DFT results

compound  symmetry  functional  result
CoNbTi3  C2/m  r2SCAN meta-GGA  Drude plasma energy ħΩ_p 3.19 eV; r.m.s. Fermi speed 2.49 ×10⁵ m/s; interconnect figure of merit ρλ 13.1 ×10⁻¹⁶ Ω m²; min. plasma freq. 2.34 eV; maximum plasma frequency 4.28 eV; ρλ along the most favorable axis 7.73 ×10⁻¹⁶ Ω m²
ZrAtBr2  Ama2  r2SCAN+rVV10  Drude plasma energy ħΩ_p 0.60 eV; r.m.s. Fermi speed 2.47 ×10⁵ m/s; interconnect figure of merit ρλ 437 ×10⁻¹⁶ Ω m²; min. plasma freq. 0.21 eV; maximum plasma frequency 0.99 eV; ρλ along the most favorable axis 198 ×10⁻¹⁶ Ω m²
Al3IrNi2Sc3  P-62m  r2SCAN meta-GGA  Drude plasma energy ħΩ_p 3.59 eV; r.m.s. Fermi speed 3.26 ×10⁵ m/s; interconnect figure of merit ρλ 13.3 ×10⁻¹⁶ Ω m²; min. plasma freq. 2.40 eV; maximum plasma frequency 5.21 eV; ρλ along the most favorable axis 6.63 ×10⁻¹⁶ Ω m²
Mg3TiPt2  Fd-3m  r2SCAN meta-GGA  Drude plasma energy ħΩ_p 2.69 eV; r.m.s. Fermi speed 3.29 ×10⁵ m/s; interconnect figure of merit ρλ 23.0 ×10⁻¹⁶ Ω m²
Fe4PdTa  F-43m  r2SCAN meta-GGA  Drude plasma energy ħΩ_p 3.05 eV; r.m.s. Fermi speed 4.00 ×10⁵ m/s; interconnect figure of merit ρλ 23.9 ×10⁻¹⁶ Ω m²; spin polarisation of the current 58 %
AlSrY  Cmcm  r2SCAN meta-GGA  Drude plasma energy ħΩ_p 2.66 eV; r.m.s. Fermi speed 3.65 ×10⁵ m/s; interconnect figure of merit ρλ 27.9 ×10⁻¹⁶ Ω m²; min. plasma freq. 1.22 eV; maximum plasma frequency 3.33 eV; ρλ along the most favorable axis 17.5 ×10⁻¹⁶ Ω m²
AlGa2La5  I4/mcm  r2SCAN meta-GGA  Drude plasma energy ħΩ_p 1.83 eV; r.m.s. Fermi speed 1.91 ×10⁵ m/s; interconnect figure of merit ρλ 31.8 ×10⁻¹⁶ Ω m²; min. plasma freq. 1.34 eV; maximum plasma frequency 2.03 eV; ρλ along the most favorable axis 26.8 ×10⁻¹⁶ Ω m²
TaV2W3  P4/mmm  r2SCAN meta-GGA  Drude plasma energy ħΩ_p 6.90 eV; r.m.s. Fermi speed 5.83 ×10⁵ m/s; interconnect figure of merit ρλ 6.86 ×10⁻¹⁶ Ω m²; min. plasma freq. 5.93 eV; maximum plasma frequency 7.34 eV; ρλ along the most favorable axis 6.02 ×10⁻¹⁶ Ω m²
KZnSnTe3  P21/m  r2SCAN+rVV10  Drude plasma energy ħΩ_p 1.90 eV; r.m.s. Fermi speed 4.01 ×10⁵ m/s; interconnect figure of merit ρλ 55.4 ×10⁻¹⁶ Ω m²; min. plasma freq. 0.51 eV; maximum plasma frequency 3.15 eV; ρλ along the most favorable axis 20.0 ×10⁻¹⁶ Ω m²
WMoTeSe2S  P3m1  r2SCAN+rVV10  Drude plasma energy ħΩ_p 0.52 eV; r.m.s. Fermi speed 1.83 ×10⁵ m/s; interconnect figure of merit ρλ 366 ×10⁻¹⁶ Ω m²; min. plasma freq. 0.00 eV; maximum plasma frequency 0.64 eV; ρλ along the most favorable axis 244 ×10⁻¹⁶ Ω m²
ZrTiSbAs  P-3m1  r2SCAN meta-GGA  Drude plasma energy ħΩ_p 2.28 eV; r.m.s. Fermi speed 3.35 ×10⁵ m/s; interconnect figure of merit ρλ 34.3 ×10⁻¹⁶ Ω m²; min. plasma freq. 1.90 eV; maximum plasma frequency 2.45 eV; ρλ along the most favorable axis 29.7 ×10⁻¹⁶ Ω m²
Y2PdTe  R-3m  r2SCAN+rVV10  Drude plasma energy ħΩ_p 2.91 eV; r.m.s. Fermi speed 3.56 ×10⁵ m/s; interconnect figure of merit ρλ 23.4 ×10⁻¹⁶ Ω m²; min. plasma freq. 2.73 eV; maximum plasma frequency 3.24 eV; ρλ along the most favorable axis 19.9 ×10⁻¹⁶ Ω m²
Si5Sr3  Cmcm  r2SCAN meta-GGA  Drude plasma energy ħΩ_p 2.43 eV; r.m.s. Fermi speed 3.73 ×10⁵ m/s; interconnect figure of merit ρλ 32.8 ×10⁻¹⁶ Ω m²; min. plasma freq. 2.25 eV; maximum plasma frequency 2.66 eV; ρλ along the most favorable axis 28.6 ×10⁻¹⁶ Ω m²
Pd2Ta  Immm  r2SCAN meta-GGA  Drude plasma energy ħΩ_p 5.56 eV; r.m.s. Fermi speed 5.65 ×10⁵ m/s; interconnect figure of merit ρλ 9.53 ×10⁻¹⁶ Ω m²; min. plasma freq. 3.81 eV; maximum plasma frequency 6.45 eV; ρλ along the most favorable axis 7.19 ×10⁻¹⁶ Ω m²
GaTiV  P4/nmm  r2SCAN meta-GGA  Drude plasma energy ħΩ_p 3.56 eV; r.m.s. Fermi speed 3.36 ×10⁵ m/s; interconnect figure of merit ρλ 13.6 ×10⁻¹⁶ Ω m²; min. plasma freq. 1.94 eV; maximum plasma frequency 4.14 eV; ρλ along the most favorable axis 10.2 ×10⁻¹⁶ Ω m²
AgAu4Ge3La2  P-4m2  r2SCAN meta-GGA  Drude plasma energy ħΩ_p 4.06 eV; r.m.s. Fermi speed 5.21 ×10⁵ m/s; interconnect figure of merit ρλ 19.2 ×10⁻¹⁶ Ω m²; min. plasma freq. 3.59 eV; maximum plasma frequency 4.27 eV; ρλ along the most favorable axis 17.4 ×10⁻¹⁶ Ω m²
CGe2Hf4N  P-3m1  r2SCAN meta-GGA  Drude plasma energy ħΩ_p 5.45 eV; r.m.s. Fermi speed 7.07 ×10⁵ m/s; interconnect figure of merit ρλ 12.3 ×10⁻¹⁶ Ω m²; min. plasma freq. 3.96 eV; maximum plasma frequency 6.05 eV; ρλ along the most favorable axis 10.4 ×10⁻¹⁶ Ω m²
NZn2Zr4  Fd-3m  r2SCAN meta-GGA  Drude plasma energy ħΩ_p 1.67 eV; r.m.s. Fermi speed 1.50 ×10⁵ m/s; interconnect figure of merit ρλ 31.9 ×10⁻¹⁶ Ω m²
Ga2HfRu  P21/m  r2SCAN meta-GGA  Drude plasma energy ħΩ_p 3.84 eV; r.m.s. Fermi speed 4.36 ×10⁵ m/s; interconnect figure of merit ρλ 16.4 ×10⁻¹⁶ Ω m²; min. plasma freq. 2.68 eV; maximum plasma frequency 4.55 eV; ρλ along the most favorable axis 12.9 ×10⁻¹⁶ Ω m²
ScZnAl2  Cmcm  r2SCAN meta-GGA  Drude plasma energy ħΩ_p 4.68 eV; r.m.s. Fermi speed 7.17 ×10⁵ m/s; interconnect figure of merit ρλ 17.0 ×10⁻¹⁶ Ω m²; min. plasma freq. 4.51 eV; maximum plasma frequency 4.78 eV; ρλ along the most favorable axis 16.0 ×10⁻¹⁶ Ω m²
AgPd6Zn2  Fmmm  r2SCAN meta-GGA  Drude plasma energy ħΩ_p 5.97 eV; r.m.s. Fermi speed 7.21 ×10⁵ m/s; interconnect figure of merit ρλ 10.8 ×10⁻¹⁶ Ω m²; min. plasma freq. 5.90 eV; maximum plasma frequency 6.02 eV; ρλ along the most favorable axis 10.5 ×10⁻¹⁶ Ω m²
B2FeV2  P4/mbm  r2SCAN meta-GGA  Drude plasma energy ħΩ_p 2.89 eV; r.m.s. Fermi speed 2.75 ×10⁵ m/s; interconnect figure of merit ρλ 17.6 ×10⁻¹⁶ Ω m²; min. plasma freq. 2.79 eV; maximum plasma frequency 3.08 eV; ρλ along the most favorable axis 15.2 ×10⁻¹⁶ Ω m²
Ni6PtRh2  C2/m  r2SCAN meta-GGA  Drude plasma energy ħΩ_p 5.07 eV; r.m.s. Fermi speed 3.26 ×10⁵ m/s; interconnect figure of merit ρλ 7.88 ×10⁻¹⁶ Ω m²; min. plasma freq. 4.92 eV; maximum plasma frequency 5.35 eV; ρλ along the most favorable axis 7.59 ×10⁻¹⁶ Ω m²
Sc3PtAl3Si2  P-62m  r2SCAN meta-GGA  Drude plasma energy ħΩ_p 3.24 eV; r.m.s. Fermi speed 4.07 ×10⁵ m/s; interconnect figure of merit ρλ 20.5 ×10⁻¹⁶ Ω m²; min. plasma freq. 2.78 eV; maximum plasma frequency 3.44 eV; ρλ along the most favorable axis 18.8 ×10⁻¹⁶ Ω m²
Ca3Ga3In2  Cmcm  r2SCAN meta-GGA  Drude plasma energy ħΩ_p 2.80 eV; r.m.s. Fermi speed 5.47 ×10⁵ m/s; interconnect figure of merit ρλ 35.4 ×10⁻¹⁶ Ω m²; min. plasma freq. 2.26 eV; maximum plasma frequency 3.55 eV; ρλ along the most favorable axis 22.2 ×10⁻¹⁶ Ω m²
La2SeSn  I41/amd  r2SCAN+rVV10  Drude plasma energy ħΩ_p 1.55 eV; r.m.s. Fermi speed 3.67 ×10⁵ m/s; interconnect figure of merit ρλ 79.1 ×10⁻¹⁶ Ω m²; min. plasma freq. 1.54 eV; maximum plasma frequency 1.57 eV; ρλ along the most favorable axis 73.3 ×10⁻¹⁶ Ω m²
Y2Cu3In5  Ibam  r2SCAN meta-GGA  Drude plasma energy ħΩ_p 4.10 eV; r.m.s. Fermi speed 6.00 ×10⁵ m/s; interconnect figure of merit ρλ 19.2 ×10⁻¹⁶ Ω m²; min. plasma freq. 3.95 eV; maximum plasma frequency 4.36 eV; ρλ along the most favorable axis 17.4 ×10⁻¹⁶ Ω m²
La2CoGaBi  P4/mmm  r2SCAN+rVV10  Drude plasma energy ħΩ_p 3.75 eV; r.m.s. Fermi speed 5.78 ×10⁵ m/s; interconnect figure of merit ρλ 20.8 ×10⁻¹⁶ Ω m²; min. plasma freq. 3.44 eV; maximum plasma frequency 3.89 eV; ρλ along the most favorable axis 19.5 ×10⁻¹⁶ Ω m²
GaPt3Sc4  R-3m  r2SCAN meta-GGA  Drude plasma energy ħΩ_p 4.50 eV; r.m.s. Fermi speed 5.27 ×10⁵ m/s; interconnect figure of merit ρλ 13.4 ×10⁻¹⁶ Ω m²; min. plasma freq. 3.71 eV; maximum plasma frequency 4.85 eV; ρλ along the most favorable axis 11.8 ×10⁻¹⁶ Ω m²
AsBa4OTe  Cmcm  r2SCAN+rVV10  Drude plasma energy ħΩ_p 2.01 eV; r.m.s. Fermi speed 2.99 ×10⁵ m/s; interconnect figure of merit ρλ 39.2 ×10⁻¹⁶ Ω m²; min. plasma freq. 1.42 eV; maximum plasma frequency 2.49 eV; ρλ along the most favorable axis 27.1 ×10⁻¹⁶ Ω m²
Y6AgZn3  P21/m  r2SCAN meta-GGA  Drude plasma energy ħΩ_p 1.52 eV; r.m.s. Fermi speed 1.63 ×10⁵ m/s; interconnect figure of merit ρλ 38.9 ×10⁻¹⁶ Ω m²; min. plasma freq. 1.34 eV; maximum plasma frequency 1.63 eV; ρλ along the most favorable axis 35.3 ×10⁻¹⁶ Ω m²
Au2In5Sr  Immm  r2SCAN meta-GGA  Drude plasma energy ħΩ_p 4.87 eV; r.m.s. Fermi speed 8.33 ×10⁵ m/s; interconnect figure of merit ρλ 18.1 ×10⁻¹⁶ Ω m²; min. plasma freq. 4.42 eV; maximum plasma frequency 5.64 eV; ρλ along the most favorable axis 13.8 ×10⁻¹⁶ Ω m²